Calculated properties

Q: What does r2SCAN+U give for MgInMoF6 (P-31c)?
A: The F 2p orbital occupancy per atom is 5.7 and the occupied F 2p band center relative to the valence band maximum is -4.71 eV.

Task: estimate the r2SCAN result for La5Ir2In2 (Cmce).
Answer: calculated bandgap 0.00 eV

Q: What does r2SCAN give for monoclinic CuSn2Ti8 (C2/m)?
A: The net magnetization is 0.00 Bohr magnetons per atom.

Task: estimate the r2SCAN+rVV10 result for RbTl3Ce2S6 (C2/m).
Answer: minimum cerium–sulfur bond distance d_min 2.53 Å, minimum thallium–sulfur bond distance d_min 2.96 Å and minimum rubidium–sulfur bond distance d_min 3.19 Å

Task: estimate the r2SCAN result for Dy2Ni3Si5 (Ibam).
Answer: mean net atomic charge of Dy from Bader analysis 1.57 e, mean net atomic charge of Ni from Bader analysis -0.82 e and mean net atomic charge of Si from Bader analysis -0.14 e

Task: estimate the HSE06 result for α-AgO4S (C2/c).
Answer: calculated lowest direct bandgap 1.96 eV

Task: estimate the r2SCAN with spin–orbit coupling result for monoclinic C6H8N2O2S2 (P2_1/c).
Answer: valence-band spin splitting 0.00 meV, linear spin-splitting coefficient for holes 0.00 eV Å, spin-orbit-induced spin splitting in the conduction band 0.00 meV and SOC-induced spin-splitting parameter α (conduction band) 0.00 eV Å

Task: estimate the r2SCAN+rVV10 result for tetragonal LiO2Rb5Se (P4/mmm).
Answer: magnitude of the O quadrupole coupling constant 0.240 MHz, highest pure quadrupole resonance frequency of oxygen 0.072 MHz, Vzz at the Se nucleus -0.155 ×10²¹ V/m² and asymmetry parameter η of the Se EFG tensor 0.00

Task: estimate the r2SCAN+rVV10 result for Sr2GaSnP (P21/m).
Answer: mean Bader basin volume V_Bader of Sr 21.3 Å³, mean Bader basin volume V_Bader of Ga 24.8 Å³, mean Bader basin volume V_Bader of Sn 48.2 Å³ and mean Bader basin volume V_Bader of P 35.5 Å³

Task: estimate the r2SCAN result for La2Ni2Ge (C2/c).
Answer: minimum nickel–germanium bond distance d_min 2.57 Å and minimum lanthanum–nickel bond distance d_min 2.84 Å

Task: estimate the r2SCAN result for monoclinic GeLaY (Cm).
Answer: minimum yttrium–germanium bond distance d_min 2.93 Å and minimum lanthanum–germanium bond distance d_min 3.10 Å

Task: estimate the r2SCAN result for orthorhombic Au3Ge5La2 (Ibam).
Answer: calculated bandgap 0.00 eV